Calculated properties

r2SCAN predicts that the orthorhombic Ta2Ni2GeSi(010) surface [No. 26] (14.1 Å thick film) has a mean distance to the nearest neighbour of 2.410 Å, a distance between the film's outermost nuclei of 12.98 Å and a shortest distance between two atoms of 2.284 Å.

r2SCAN predicts that the trigonal YScSb2(11-20) surface [No. 164] (12.6 Å thick film) has a density of states within about 0.2 eV of the Fermi level of 0.131 states/eV per atom.

SG4 predicts that a slab cut parallel to the (0001) plane of CaY3 (film thickness ca. 11 Å, {0001} surface in the underlying hexagonal setting, Mg substitution at the outermost Ca positions) has a work function of 3.17 eV.

r2SCAN predicts that the neutral zirconium self-interstitial in monoclinic ZrVSe4 [No. 4] (24-atom supercell, referenced to the pure elements) (remark: doubtful: it includes the strain energy of another functional's geometry) has a defect formation energy of -1.92 eV.